Calculated properties

With r2SCAN meta-GGA, we obtain for monoclinic Cu2 O5 Ru1 [C2/c] a density of 6.21 g/cm³, an energy above competing phases of 76 meV/atom, a cohesive energy of 4.32 eV/atom and a states at Fermi level of 0.40 per eV per atom.
Calculations on rhombohedral Al1 As1 In2 P2 [R3̄m] with r2SCAN+rVV10 yield a density of 4.42 g/cm³, an energy above competing phases of 116 meV/atom, a cohesive energy of 3.56 eV/atom and a states at Fermi level of 0.10 per eV per atom.
With r2SCAN meta-GGA, we obtain for orthorhombic ordered Sc₀.₈Al₀.₂N [Pmn2₁] a density of 4.11 g/cm³ and an energy above competing phases of 35 meV/atom.
Calculations on trigonal In1 Mo1 N2 [P3̄m1] with r2SCAN meta-GGA yield a density of 7.59 g/cm³, an energy above competing phases of 53 meV/atom, a cohesive energy of 4.72 eV/atom and a states at Fermi level of 0.18 per eV per atom.